β-Ti3Au, W substituting for Au, substituted fraction x = 1/8; HSE06; ΔE_sub 2.03 eV